DFT results

r²SCAN predicts that Hg4NiTi4 in I4/mmm, tetragonal has a ρ_calc of 10.33 g/cm³, an energy above the convex hull of competing phases of 96 meV atom⁻¹, an E_coh of 2.88 eV per atom and an electronic density of states at the Fermi level N(E_F) of 0.70 per eV per atom.
r²SCAN gives Sc6Hf2WC8 in Cm a ρ_calc of 6.66 g/cm³, an energy above the convex hull of competing phases of 54 meV atom⁻¹, an E_coh of 6.90 eV per atom and an electronic density of states at the Fermi level N(E_F) of 0.04 per eV per atom.
r²SCAN predicts that GeO6Zr2 in P321, trigonal has a ρ_calc of 5.65 g/cm³, an energy above the convex hull of competing phases of 56 meV atom⁻¹ and an E_coh of 6.65 eV per atom.
r²SCAN gives Be4O7Zn3 in P63, hexagonal a ρ_calc of 4.69 g/cm³, an energy above the convex hull of competing phases of 61 meV atom⁻¹ and an E_coh of 5.16 eV per atom.
r2SCAN+U gives CdCuMg14O16 in Pmmm, orthorhombic a ρ_calc of 4.17 g/cm³ and an energy above the convex hull of competing phases of 37 meV atom⁻¹.
r2SCAN+rVV10 gives Li2PdSn in F-43m, cubic a ρ_calc of 6.32 g/cm³, an energy above the convex hull of competing phases of -25 meV atom⁻¹, an E_coh of 3.37 eV per atom and an electronic density of states at the Fermi level N(E_F) of 0.33 per eV per atom.
r2SCAN+rVV10 predicts that BrCs6F35NbTa5 in P1, triclinic has a ρ_calc of 4.91 g/cm³, an energy above the convex hull of competing phases of 10 meV atom⁻¹ and an E_coh of 5.26 eV per atom.
r²SCAN predicts that calcite-type indium(III) borate in R-3c, rhombohedral has a ρ_calc of 5.49 g/cm³, an energy above the convex hull of competing phases of -90 meV atom⁻¹ and an E_coh of 5.71 eV per atom.
r²SCAN gives Mn2FeOs5 in Amm2 a ρ_calc of 17.33 g/cm³, an energy above the convex hull of competing phases of 72 meV atom⁻¹, an E_coh of 6.40 eV per atom and an electronic density of states at the Fermi level N(E_F) of 0.64 per eV per atom.
r²SCAN predicts that F30H11LiN6Sc12 in P1, triclinic has a ρ_calc of 2.75 g/cm³, an energy above the convex hull of competing phases of 26 meV atom⁻¹ and an E_coh of 5.26 eV per atom.
r²SCAN predicts that Ba2CaO6Te in Fm-3m, cubic has a ρ_calc of 6.01 g/cm³, an energy above the convex hull of competing phases of -93 meV atom⁻¹ and an E_coh of 5.18 eV per atom. In experiments on it, the density is 6.04 g/cm³ (perovskite-type, X-ray density).
r²SCAN predicts that As2BaO6 in P-31m, trigonal has a ρ_calc of 5.22 g/cm³ and an E_coh of 4.67 eV per atom.
r²SCAN predicts that NdThGeTaO8 in I-4 has a ρ_calc of 7.98 g/cm³ and an energy above the convex hull of competing phases of 11 meV atom⁻¹.
r²SCAN gives rock salt calcium monoselenide in Fm-3m, cubic a ρ_calc of 3.78 g/cm³, an energy above the convex hull of competing phases of -388 meV atom⁻¹ and an E_coh of 4.63 eV per atom. In experiments on CaSe (Fm-3m), the density is 3.77 g/cm³ (B1) and the cohesive energy is 185 kcal/mol, or 4.01 eV per atom (six-coordinate structure).
r²SCAN gives IrPd14Ge5Te6 in Cm a ρ_calc of 9.25 g/cm³, an energy above the convex hull of competing phases of 67 meV atom⁻¹, an E_coh of 4.14 eV per atom and an electronic density of states at the Fermi level N(E_F) of 0.46 per eV per atom.
r²SCAN gives Au2N2TaTi2 in P63/mmc, hexagonal a ρ_calc of 12.54 g/cm³, an energy above the convex hull of competing phases of 144 meV atom⁻¹, an E_coh of 5.84 eV per atom and an electronic density of states at the Fermi level N(E_F) of 0.81 per eV per atom.
r²SCAN gives NdOPZn in R-3m, rhombohedral a ρ_calc of 5.99 g/cm³ and an energy above the convex hull of competing phases of -93 meV atom⁻¹.
r²SCAN predicts that Co3N4Si in Pmn21, orthorhombic has a ρ_calc of 5.30 g/cm³, an energy above the convex hull of competing phases of 198 meV atom⁻¹, an E_coh of 4.93 eV per atom and an electronic density of states at the Fermi level N(E_F) of 0.24 per eV per atom.
r²SCAN gives Cr2FeLiMgNbO8 in C2/m, monoclinic a ρ_calc of 4.52 g/cm³, an energy above the convex hull of competing phases of 77 meV atom⁻¹ and an E_coh of 5.59 eV per atom.
r²SCAN gives LiMgPt2 in Fm-3m, cubic a ρ_calc of 12.41 g/cm³, an energy above the convex hull of competing phases of 48 meV atom⁻¹, an E_coh of 4.39 eV per atom and an electronic density of states at the Fermi level N(E_F) of 0.25 per eV per atom.
r²SCAN gives CHfN3Ti3 in R3m, rhombohedral a ρ_calc of 7.64 g/cm³, an energy above the convex hull of competing phases of 55 meV atom⁻¹, an E_coh of 7.00 eV per atom and an electronic density of states at the Fermi level N(E_F) of 0.34 per eV per atom.
r2SCAN+U gives fresnoite-type O8Rb2V3 a ρ_calc of 3.38 g/cm³ and an energy above the convex hull of competing phases of -25 meV atom⁻¹.
r2SCAN+rVV10 gives PbZn(BO3)2 in P21/c a ρ_calc of 6.39 g/cm³, an energy above the convex hull of competing phases of 35 meV atom⁻¹ and an E_coh of 5.41 eV per atom.
r2SCAN+rVV10 predicts that CsLi2Bi in P-3m1 has a ρ_calc of 4.63 g/cm³, an energy above the convex hull of competing phases of 71 meV atom⁻¹ and an E_coh of 2.19 eV per atom.